* Hf3SnN2 (P63/mmc), (10-12) slab: DFT (r2SCAN) surface energy 1.6 J/m²
* YNi4Si (Cmmm), (010) slab, treated as non-magnetic: DFT (r2SCAN) surface energy 2.0 J/m²
* Ru2Ge (Pnma), (010) surface: DFT (r2SCAN) surface energy 2.0 J/m²
* ZnTiTa2O8 (P2), (010) slab: DFT (r2SCAN) (remark: may be polar) surface energy 1.3 J/m²
* La3Pt4In7 (C2/m), (20-1) slab: DFT (r2SCAN) surface energy 1.0 J/m²
* SrMg5Ge2 (Immm), (103) slab: DFT-LDA surface energy 0.8 J/m²
* ZrPdSi (Pnma), (112) slab: DFT (r2SCAN) surface energy 2.0 J/m²
* TiNbAs (Pnma), (101) slab: DFT (r2SCAN) surface energy 1.8 J/m²
* V2O(PO4) (I41/amd), (213) surface: DFT (r2SCAN) surface energy 1.4 J/m²
* Sc4S5 (I4/m), (310) surface: DFT (r2SCAN) surface energy 0.7 J/m²
* α-Sr3(PO4)2 (R-3m), (01-15) slab: DFT (r2SCAN) surface energy 0.8 J/m²
* YHf2N3 (P-3m1), (10-12) slab: DFT (PBEsol) surface energy 1.6 J/m²